Simulation summary

According to r²SCAN on HSE06 geometries, germanium on the zirconium site next to chlorine on the oxygen site (Ge<sub>Zr</sub>–Cl<sub>O</sub>) in m-zirconium(IV) oxide (charge 0, spin 1/2, on the O site with 3 Zr at a mean 2.09 Å, about C1 symmetry, nucleus: Zr with 6 O at 2.05 to 2.24 Å and 1 Cl at 2.44 Å, 4.57 Å from the atom with the most spin) (remark: this charge is never the stable one; the isotropic part lacks core polarization; in a test radical the isotropic part was over 25% off the all-electron value) has an axial ⁹¹Zr hyperfine coupling b (A∥ = a + 2b) of -2.06 MHz.
At the PBEsol on HSE06 geometries level, an oxygen vacancy next to strontium on the hafnium site (V<sub>O</sub>–Sr<sub>Hf</sub>) in hafnium zirconate (Pc) (polar orthorhombic phase, Hf and Zr in alternate (001) planes, charge +1, spin 1/2, on the O site with 2 Hf and 1 Zr at a mean 2.11 Å, about C1 symmetry, nucleus: Zr with 7 O at 2.06 to 2.29 Å, 2.09 Å from the atom with the most spin) (remark: this charge is never the stable one; the isotropic part lacks core polarization) shows an axial ⁹¹Zr hyperfine coupling b (A∥ = a + 2b) of 0.40 MHz.